DFT results

ωB97M-V with measured sublimation enthalpies and rev-vdW-DF2's formation energy of the solid run on the reaction Sc(N(CH3)2)3(g) + 3 Al(CH3)3(g) → Al3Sc(s) + 3 CH3NCH2(g) + 3 C2H6(g) + 3 CH4(g) (remark: this method missed its lab check) finished: ΔHr at 298 K = -0.82 eV
ωB97M-V without VV10//ωB97X-D3(BJ) run on gaseous PdF2, name: palladium difluoride (remark: a ground state's spin is unsure) finished: molecular dipole moment = 0.00 D
harmonic transition-state theory on rev-vdW-DF2 run on dissociation of SiCl2I2* into SiClI2* and Cl* on Si-terminated hexagonal MoSi2(10-11) (remark: this method missed its lab check on barriers; an earlier saddle may be higher) finished: log10(kf/s⁻¹) at 200 °C = 9.5, log10(kf/s⁻¹) at 300 °C = 10.2, log10(kf/s⁻¹) at 400 °C = 10.6, log10 of the reactive uptake coefficient per gas-surface collision at T = 300 °C = -1.9
ωB97X-D3(BJ) run on gaseous Sn(NH2)4⁻, doublet, anion of: tetraamidotin finished: Hirshfeld atomic charge of Sn = 0.28 e, Hirshfeld charge of the most electron-rich amido ligand = -0.33 e, highest net Hirshfeld charge of any amide (NH2) ligand = -0.31 e, Hirshfeld ρs(Sn) = 0.50, lowest spin population on any coordinated NH2 group from Hirshfeld analysis = 0.02, highest Hirshfeld fragment spin population among the amido ligands = 0.23
rev-vdW-DF2 run on H atom transfer from adsorbed CH3CH(CH3)CH3 to the Al-terminated RuAl(100) surface, leaving CH3CH(CH2)CH3* (remark: this method missed its lab check) finished: activation energy from the adsorbed reactant = 1.45 eV, transition-state energy referenced to the vapour-phase reactant = 1.09 eV
ωB97M-V//ωB97X-D3(BJ) run on gaseous Cu(PMe3), name: (trimethylphosphine)copper finished: Cu(4s) character of the hole left by vertical ionisation = 72 %, P(3p) character of the hole left by vertical ionisation = 8 %, P(3s) character of the hole left by vertical ionisation = 7 %, hole-orbital weight outside the occupied free-atom shells (vertical ionization) = 8 %, root-mean-square (RMS) radius of the orbital from which the electron is removed in vertical ionization = 2.1 Å
HSE06 run on 4H-SiC (P63mc), Rh on Si's site, in its lowest form at each charge (remark: not checked against measurements) finished: CTL (0/-1) referenced to the valence band edge, cell volume changed hydrostatically by -1.5% = 2.228 eV, CTL (0/-1) referenced to the valence band edge, cell volume changed hydrostatically by +1.5% = 2.177 eV, (0/-1) charge transition level above the VBM at -2% biaxial strain in the (001) plane = 2.246 eV, (0/-1) charge transition level above the VBM at +2% biaxial strain in the (001) plane = 1.946 eV, defect level E(0/-1) − Ev in the most stable orientation, uniaxially stressed along [100] to -1% strain = 2.122 eV, defect level E(0/-1) − Ev in the most stable orientation, uniaxially stressed along [100] to +1% strain = 2.097 eV
ωB97M-V//ωB97X-D3(BJ) run on electron-impact cracking of TaOBr2 gas to TaBr2⁺ + O + 2e⁻ (remark: not checked against measurements) finished: thermochemical threshold Eth(0 K) = 15.64 eV